Calculated properties

[PBEsol] SrPtAuSn2, (100) film, about 9 Å thick (on the ordered crystal's own axes): work function = 3.99 eV
[HISS] Ca2PtP(010) (Amm2, orthorhombic), thickness t = 6.4 Å: work function = 3.54 eV
[HISS] YPt2Sn, (10-10) film, ~12 Å thick: work function = 3.79 eV
[PBEsol] CaLaYAg(110) (P4mm, tetragonal), thickness t = 7.7 Å: work function = 2.97 eV